At the HSE06 on r2SCAN geometries level, an O atom (neighbours Ga at 1.89 Å (which has 4 O), Ga at 2.00 Å (3 O), In at 2.16 Å (5 O); 2.86 Å from the defect) at an O vacancy (charge 0; the missing O was bonded to 1 Ga and 2 Zn; nearest metals Ga at 1.4 Å, Zn at 1.6 Å, Zn at 2.4 Å, Zn at 3.2 Å and In at 3.5 Å) in reduced-density amorphous InGaZnO4 (ρ = 5.24 g cm⁻³) (remark: such values missed their lab check; a learned potential made the glass; the sign means little, as η is near 1) shows a ¹⁷O quadrupolar coupling constant C_Q of 6.33 MHz and a η (EFG) of 0.89.